Computed values

compound & symmetry & method & remark & energy of mixing from Mg3SSeTe and Zn3SSeTe in the Imm2 structure [meV/atom] \\
\hline
Mg3Zn3S2Se2Te2 & C2 & TPSSh & doubtful: it includes the strain energy of another functional's geometry & -15.27 \\